Formula	Symmetry	Case	Theory	Remark	ΔE vs. R3m order [meV per atom]
Bi3SbTe6	R-3m	R-3m order with 0% unlike pairs	DFT-LDA	doubtful: it includes the strain energy of another functional's geometry	-0.320